With DFT (r2SCAN), we obtain for MnRuIr4 (space group P2/m) (remark: doubtful: it includes the strain energy of another functional's geometry) an excess enthalpy over a mechanical mixture of P2/m MnIr5 and P2/m MnRu5 of -16.73 meV per atom.